Computed values

Crystal & Case & Method & Normal kinetic energy of SiBr at 9.63 fs [eV] & Normal kinetic energy of SiBr at 19.78 fs [eV] & Normal kinetic energy of SiBr at 30.3 fs [eV] & Normal kinetic energy of SiBr at 41.35 fs [eV] & Normal kinetic energy of SiBr at 54.94 fs [eV] & Normal kinetic energy of SiBr at 67.28 fs [eV] \\
\hline
H-passivated Si(111) (one H per top-layer Si) after substitution of Br for H at 5.2 nm⁻² & recoil ejection of SiBr from the surface, single 16.42 eV recoil event, entire SiBr fragment knocked perpendicularly away from the surface, initially held by 3 Si–Si bonds with its Si atom 2.23 Å lower than the highest atom, lateral cell area 1.15 nm², 0 K & r2SCAN molecular dynamics & 15.55 & 13.46 & 11.27 & 9.74 & 8.55 & 7.61 \\